Simulation summary

- zinc-blende InP [F-43m], Na on In's site, charge -2: r²SCAN (remark: such values missed their lab check, which had only other elements; one k-point can split like atoms by about 0.3 eV) initial-state EB(defective) − EB(pristine) for P 2p, averaged over 4 atoms 2.6 Å from the defect center -1.25 eV, initial-state EB(defective) − EB(pristine) for In 3d, averaged over 2 atoms 4.1 Å from the defect center -0.59 eV, initial-state EB(defective) − EB(pristine) for In 3d, averaged over 9 atoms 4.2 Å from the defect center -0.59 eV
- zincblende gallium monophosphide [F-43m], Nb_Ga, defect charge of +2: r²SCAN (remark: such values missed their lab check, which had only other elements; one k-point can split like atoms by about 0.3 eV) initial-state EB(defective) − EB(pristine) for P 2p, averaged over 4 atoms 2.4 Å from the defect center 0.69 eV, initial-state EB(defective) − EB(pristine) for Ga 2p, averaged over 12 atoms 3.9 Å from the defect center 0.69 eV